{"formula": "ZnFeNiO₄", "sg": "Imma, #74", "xc": "HSEsol", "largest spin moment on one atom [μB]": 1.851}
{"formula": "Nb", "sg": "Im-3m, #229", "xc": "DFT-PBEsol", "density of states within about 0.2 eV of the Fermi level [states/eV per atom]": 1.488, "mean Fermi velocity [10⁵ m/s]": 5.758}